{"formula": "Y2Rh3Ge", "sg": "R-3m", "case": "r2SCAN structure", "xc": "r2SCAN", "mean Fermi velocity [×10⁵ m/s]": 5.24}